Compound & System & Theory & Remark & Bond length Ti-H [Å] & Shortest bond length Ti-Ti [Å] & Longest bond length Ti-Ti [Å] \\
\hline
uncovered (0001) face of titanium & surface Ti atom (bonded to H and 9 Ti; 0.1 Å below the adsorbate-free surface's top heavy atom; one of 2 alike) beside reacted SiMe3(NMe2) (split into C5H14NSi (on Ti) and H (on Ti)), coverage 0.84 per nm² & r2SCAN+rVV10 & other products may be lower & 1.98 & 2.72 & 2.99 \\